Calculated properties

Compound & Symmetry & Case & Theory & Remark & Result \\
\hline
orthorhombic Rb2PbTe2 & Ibam & (001) in-plane biaxial strain of +1.5% & PET-OMat-S (machine-learned potential) & - & energy relative to the unstrained cell 1.606 meV/atom; mean in-plane stress, positive in tension 0.343 GPa \\
monoclinic Sn2PtS6 & C2/m & (001) in-plane biaxial strain of -1% & PET-OMat-S+D3(BJ) (machine-learned potential) & - & energy relative to the unstrained cell 1.117 meV/atom; mean in-plane stress, positive in tension -0.900 GPa \\
monoclinic Cd6S2Se3Te & Cm & (001) in-plane biaxial strain of +1.6%, no out-of-plane cell relaxation & DFT (PBEsol) & - & energy relative to the unstrained cell 4.731 meV/atom; mean in-plane stress, positive in tension 1.692 GPa \\
tetragonal NbCoSe2 & P-4m2 & (001) in-plane biaxial strain of +2.4% & rVV10 & - & energy relative to the unstrained cell 9.207 meV/atom; mean in-plane stress, positive in tension 2.796 GPa \\
orthorhombic Nb2WCo4Ag & Pmmm & ε_[100] = +1.5%, uniaxial & PET-OMat-S (machine-learned potential) & - & energy relative to the unstrained cell 1.029 meV/atom; uniaxial stress, positive in tension 1.642 GPa \\
TiNb5NiPt & Pmm2 & -0.75% biaxial strain in the (100) plane & MACE-MPA-0 (machine-learned potential) & - & energy relative to the unstrained cell 2.225 meV/atom; mean in-plane stress, positive in tension -2.872 GPa \\
tetragonal LiCu2AgZrSe4 & P-42m & strained +3% in shear between [001] and [100] & PET-MAD-S 1.6 (machine-learned potential) & - & energy relative to the unstrained cell 0.724 meV/atom; shear stress 0.353 GPa \\
rhombohedral Al2B3P4As & R3m & (0001) in-plane biaxial strain of -3%, no out-of-plane cell relaxation & DFT (PBEsol) & - & energy relative to the unstrained cell 23.52 meV/atom; mean in-plane stress, positive in tension -8.381 GPa \\
rhombohedral CdSnO3 (cadmium metastannate) & R-3c & (0001) in-plane biaxial strain of +2% & DFT (PBEsol) & doubtful: two programs disagree under PBEsol & energy relative to the unstrained cell 9.945 meV/atom \\
tetragonal LuInSn2 & P4/nmm & strained +3% in shear between [110] and [001] & PET-OMat-S (machine-learned potential) & - & energy relative to the unstrained cell 1.129 meV/atom; shear stress 0.472 GPa \\
fcc gold & - & ε_[110] = -1.2%, uniaxial & r²SCAN+D3(BJ) & doubtful: the k-mesh, or the interpolation on it, may be too coarse & energy relative to the unstrained cell -0.093 meV/atom; uniaxial stress, positive in tension -0.732 GPa \\
rock salt gallium nitride & Fm-3m & (110) in-plane biaxial strain of -1.5% & DFT (r2SCAN) & - & energy relative to the unstrained cell 7.762 meV/atom; mean in-plane stress, positive in tension -9.047 GPa \\
monoclinic La4As2SSe2 & C2/m & ε_[010] = +2%, uniaxial & CHGNet 0.3.0 (machine-learned potential) & - & energy relative to the unstrained cell 1.406 meV/atom; uniaxial stress, positive in tension 0.738 GPa \\
trigonal Ge4SiC & P3m1 & (0001) in-plane biaxial strain of -1% & PET-MAD-S 1.6 (machine-learned potential) & - & energy relative to the unstrained cell 1.999 meV/atom; mean in-plane stress, positive in tension -1.767 GPa \\
tetragonal ordered CaHf0.5Ti0.5O3 & I4/m & ε = +2.4% along [100], all other strain components zero & vdW-DF2 & - & energy relative to the unstrained cell 5.077 meV/atom; uniaxial stress, positive in tension 5.503 GPa \\
zircon-type LuVO4 & I41/amd & +1% uniaxial strain along [110], other dimensions held & DFT (PBEsol) & - & energy relative to the unstrained cell 0.525 meV/atom; uniaxial stress, positive in tension 1.792 GPa \\
monoclinic strontium aluminate & - & (100) in-plane biaxial strain of -1.5% & DFT (PBEsol) & - & energy relative to the unstrained cell 2.564 meV/atom; mean in-plane stress, positive in tension -1.832 GPa \\
orthorhombic NbV2P & Cmcm & (001) in-plane biaxial strain of -2% & PET-OMat-S (machine-learned potential) & - & energy relative to the unstrained cell 12.11 meV/atom; mean in-plane stress, positive in tension -7.142 GPa \\
La5InSe4 & I4/m & +2% uniaxial strain along [110], other dimensions held & PET-OMat-S (machine-learned potential) & - & energy relative to the unstrained cell 3.736 meV/atom; uniaxial stress, positive in tension 1.941 GPa \\
tetragonal Fe3PdNi12 & P4/mmm & strained +4.5% in shear between [001] and [110] & EAM (force field) & - & energy relative to the unstrained cell 7.810 meV/atom; shear stress 4.876 GPa \\
orthorhombic In5GaP4Sb2 & Pmm2 & (010) in-plane biaxial strain of -1.6% & MACE-MPA-0 (machine-learned potential) & - & energy relative to the unstrained cell 4.412 meV/atom; mean in-plane stress, positive in tension -1.557 GPa \\
B-tantalum pentoxide & - & (100) in-plane biaxial strain of +1% & CHGNet 0.3.0 (machine-learned potential) & - & energy relative to the unstrained cell 1.530 meV/atom; mean in-plane stress, positive in tension 2.011 GPa \\
delafossite PdCoO2 & R-3m & strained +1.5% in shear between [1-100] and [0001] & PET-OMAD-S (machine-learned potential) & - & energy relative to the unstrained cell 0.371 meV/atom; shear stress 0.798 GPa \\
α-Ga4GeO8 & - & ε_[010] = +3%, uniaxial & DFT (PBEsol) & - & energy relative to the unstrained cell 7.990 meV/atom; uniaxial stress, positive in tension 7.878 GPa \\
C4H6N4O3Se2 & P-1 & -2.4% biaxial strain in the (100) plane, other dimensions held & rVV10 & - & energy relative to the unstrained cell 1.946 meV/atom; mean in-plane stress, positive in tension -1.256 GPa \\
orthorhombic Hf3NbO8 & Cmmm & ε_[001] = -1%, uniaxial & DFT (r2SCAN) & - & energy relative to the unstrained cell 0.615 meV/atom; uniaxial stress, positive in tension -1.988 GPa \\
t-lanthanum vanadate & - & ε_[100] = -2%, uniaxial & SOGGA & - & energy relative to the unstrained cell 3.717 meV/atom; uniaxial stress, positive in tension -3.850 GPa \\
orthorhombic Li2SiO3 (lithium metasilicate) & Cmc21 & ε_[010] = +1.2%, uniaxial & DFT (PBEsol) & - & energy relative to the unstrained cell 0.372 meV/atom; uniaxial stress, positive in tension 1.318 GPa \\
Pt2Si3 & P63/mmc & +0.5% uniaxial strain along [11-20] & PET-OMat-S (machine-learned potential) & - & energy relative to the unstrained cell 0.151 meV/atom; uniaxial stress, positive in tension 0.564 GPa \\
hexagonal PtAu5 & P-62m & ε_[1-100] = -3%, uniaxial & DFT (PBEsol) & doubtful & energy relative to the unstrained cell 8.932 meV/atom \\
tetragonal Ca2AuCu4As3 & P-4m2 & (001) in-plane biaxial strain of +2.4%, no out-of-plane cell relaxation & DFT (r2SCAN) & doubtful & energy relative to the unstrained cell 10.03 meV/atom \\
GaIn3AlN5 & R3m & -2.25% uniaxial strain along [11-20] & PET-OMAD-S (machine-learned potential) & - & energy relative to the unstrained cell 3.931 meV/atom; uniaxial stress, positive in tension -4.128 GPa \\